Computed values

## aqueous [Hf(CH3O3S)(OH)3(H2O)2], distorted octahedral, singlet, ligand bound by 1 sulfuryl O; ligand, in any protonation state: methanesulfonate
B3LYP-D4/C-PCM with no outer waters results
bond length from Hf to the ligand's sulfuryl O: 2.208 Å
r(Hf-OH): 1.996 Å
shortest Hf–OH2 bond length: 2.316 Å
greatest hafnium–oxygen bond length to an aqua ligand: 2.326 Å